Computed values

HISS predicts that PbGe$_3$STe$_2$Se [Cm, #8] (remark: doubtful: it includes the strain energy of another functional's geometry) has a mixing enthalpy with respect to Cm PbGe$_3$SSe$_3$ and Cm PbGe$_3$STe$_3$ of 4.728 meV per atom.